According to perturbation theory (r2SCAN), Ga2Te5 (C2/m) (temperature: 600, bands: hse06, carriers: holes, doping: 19) has an ε$_∞$ (AMSET input) of 12.3.
According to perturbation theory (r2SCAN), stannite Cu$_2$ZnSiTe$_4$ (temperature: 600, bands: hse06, carriers: holes, doping: 19) has an ε$_∞$ (AMSET input) of 11.2.
At the perturbation theory (r2SCAN) level, tetragonal beryllium arsenide (P4$_2$/nmc) (temperature: 900, bands: hse06, carriers: holes, doping: 19) shows an ε$_∞$ (AMSET input) of 9.6.
At the perturbation theory (r2SCAN) level, tetragonal SrCu$_2$SiTe$_4$ (I$\bar{4}$2m) (temperature: 600, bands: hse06, carriers: electrons, doping: 19) shows an ε$_∞$ (AMSET input) of 8.9.